HSE06 run on tetragonal BaTiO3 (P4mm), Sc substituting for Ti, 1 in 8 (remark: doubtful) finished: cell spin magnetic moment = 0.500 μ_B, maximum atom-resolved spin moment = 0.082 μ_B
PET-OMat-S (machine-learned potential) run on Hf-Au compound Hf₂Au₃ (P4/nmm), (100) face, film thickness 5.3 Å finished: surface energy γ = 1.79 J/m2
HSE06 run on cesium rubidium chromium fluoride (CsRb₂CrF₆) (Fm-3m) finished: maximum atom-resolved spin moment = 2.582 μ_B
MACE-MPA-0 (machine-learned potential) run on Zr-Ga-Co compound Zr₈GaCo₃ (P422) finished: ΔE_f = -0.29 eV/atom
HSEsol run on Zr-Ni-Sn compound Zr₂Ni₂Sn (P4₂/mnm), (100) face, film thickness 7.0 Å (remark: doubtful: it includes the strain energy of another functional's geometry) finished: surface energy γ = 2.17 J/m2
r²SCAN run on HgCd₅Se₅Te (Cm), In_{Cd} (site 5 of 5), 1/15 substitution finished: a = 16.26 Å, unit-cell edge length b = 4.416 Å, lattice constant c = 10.50 Å, mean dopant–neighbour distance over the 4 closest atoms = 2.658 Å, change in cell volume per atom = 1.017 %
HSE12s run on Ga₇SeN₈ (Cm), small pair separation (remark: doubtful: it includes the strain energy of another functional's geometry) finished: pair binding energy (negative = bound) = -1.276 eV
r²SCAN run on Pd3In (Pm-3m), (311) surface, 7.2 Å film finished: surface energy γ = 1.48 J/m2